First-principles data

## As4GeSnTe8 (space group C2/m)
TM results
remark: doubtful: it includes the strain energy of another functional's geometry
formation energy: -0.05 eV per atom

## Na2CuF4 (space group P21/c), +1.2% biaxial strain in the (010) plane
r2SCAN meta-GGA results
net magnetic moment: 0.14 μB per atom

## AlN7Sc6 (space group I4/mmm)
r2SCAN meta-GGA results
calculated band gap: 0.38 eV

## MgPb2Te4Zn (space group I-4)
DFT (PBEsol) results
hole mass (harmonic mean over directions): 0.617 m_e